Within HSE06, a (001) slab of orthorhombic ScVO3 (scandium vanadium oxide) in Pnma, no. 62 (film thickness 10.0 Å) is found to have an E_vac − E_VBM of 4.9 eV.
Within HSE06, the (110) surface of MgCdTe2 in Pmc21 (4.0 Å film) is found to have an E_vac − E_VBM of 6.1 eV.
A (10-10) film of CsBr (about 13 Å thick) was studied in r2SCAN, where its E_vac − E_VBM equals 5.0 eV.
Within PBEsol, a (100)-oriented orthorhombic As1 H1 Li2 Sr1 surface in Cmcm, no. 63 (film thickness 6.3 Å) is found to have an E_vac − E_VBM of 4.0 eV.
Within HLE17, a (010)-oriented monoclinic La1 P2 Sb1 surface in Cm, no. 8 (film thickness 4.0 Å) is found to have an E_vac − E_VBM of 6.4 eV.
Within LDA, a sheet of RhClI2 in C2/m (2 layers) is found to have an E_vac − E_VBM of 5.6 eV.
a (100)-oriented monoclinic Al3 As3 In2 P2 surface in C2, no. 5 (film thickness 4.5 Å) was studied in r²SCAN+SOC, where its E_vac − E_VBM equals 4.9 eV.
A (010) slab of monoclinic MgCuInTe3 (magnesium copper indium telluride) in Cm, no. 8 (film thickness 8.9 Å) was studied in LDA, where its E_vac − E_VBM equals 5.2 eV.
The (010) surface of ScBi2S4Cl in C2/m (9.8 Å film) was studied in r2SCAN, where its E_vac − E_VBM equals 6.0 eV.
a (11-20)-oriented rhombohedral As1 La1 S1 Sr1 surface in R3m, no. 160 (film thickness 8.6 Å) was studied in r2SCAN, where its E_vac − E_VBM equals 3.8 eV.
Within MS0, a (001) slab of tetragonal Ba2VO4 (barium vanadium oxide) in I4/mmm, no. 139 (film thickness 19.9 Å) is found to have an E_vac − E_VBM of 1.4 eV.
A (010) slab of monoclinic Rb2Li2PbO4 (rubidium lithium lead oxide) in C2/m, no. 12 (film thickness 3.4 Å) was studied in EV93, where its E_vac − E_VBM equals 3.3 eV.
Within r2SCAN, a (010) slab of monoclinic CaZnAs (calcium zinc arsenide) in C2/m, no. 12 (film thickness 4.2 Å) is found to have an E_vac − E_VBM of 3.1 eV.
A sheet of HfZr2S3Se3 in R3 (2 layers) was studied in LDA (remark: doubtful), where its E_vac − E_VBM equals 6.1 eV.
A (11-20) slab of rhombohedral InAlSe2 (indium aluminum selenide) in R3m, no. 160 (film thickness 7.4 Å) was studied in HISS, where its E_vac − E_VBM equals 6.0 eV.
Within PBEsol, the (10-10) surface of In2AlAs3 in P63mc (7.3 Å film) is found to have an E_vac − E_VBM of 5.0 eV.
A (001) slab of ScAlN2 (scandium aluminum nitride) (slab thickness ca. 8 Å, Miller indices {100} in the underlying cubic lattice, Ga substitution at the outermost Sc positions) was studied in r2SCAN, where its E_vac − E_VBM equals 4.9 eV.
The (010) surface of Ba2SrWO6 in C2/m (9.0 Å film) was studied in rMS-RPBEl, where its E_vac − E_VBM equals 4.9 eV.
Within LDA, a (001) slab of orthorhombic RbSrCl3 (rubidium strontium chloride) in Pnma, no. 62 (film thickness 15.2 Å) is found to have an E_vac − E_VBM of 7.0 eV.
A (11-20) slab of hexagonal MgCuP (magnesium copper phosphide) in P6_3mc, no. 186 (film thickness 5.9 Å) was studied in HSE12s (remark: doubtful: the cells may differ in a second way, such as a distortion that only some of them made, so their differences needn't come from the stated change), where its E_vac − E_VBM equals 5.2 eV.
a (11-20)-oriented trigonal Ba1 Ga1 Ge1 H1 surface in P3m1, no. 156 (film thickness 8.6 Å) was studied in r2SCAN, where its E_vac − E_VBM equals 3.7 eV.
a (010)-oriented orthorhombic strontium trisulfide surface in Aea2, no. 41 (film thickness 8.1 Å) was studied in v2-sregTM, where its E_vac − E_VBM equals 5.1 eV.
Within r2SCAN, a (010) slab of monoclinic Sc3GaN4 (scandium gallium nitride) in C2/m, no. 12 (film thickness 6.2 Å) is found to have an E_vac − E_VBM of 4.0 eV.
Within r2SCAN, a (010) slab of monoclinic Ta2SnO6 (tantalum tin oxide) in C2/m, no. 12 (film thickness 3.8 Å) is found to have an E_vac − E_VBM of 5.9 eV.